1. bare W(110) versus amorphous Si3N4 with 4.3 NH2 and 4.3 NH per nm², initial uptake of MoOF4 after the inhibitor (dimethylamino)trimethylsilane (100 Pa; a layer with a one-molecule gap in each cell wherever it stays), precursor at 10 Pa: transition-state theory on optB88-vdW//r²SCAN+rVV10 (no better than guessing on published processes) (remark: r2SCAN+rVV10 missed its lab check on sticking probabilities; first steps on ideal surfaces, not a film's selectivity; one patch of a glass that a learned potential made; the slab has a lower form; this approach missed its lab check on selectivity; uptake on W(110) may be too high) log10 of the uptake rate on W(110) over that on Si3N4 (250 °C) 0.0, log10 of the uptake rate on W(110) over that on Si3N4 (400 °C) 0.0, log10 of the uptake rate on W(110) over that on Si3N4 (550 °C) 0.0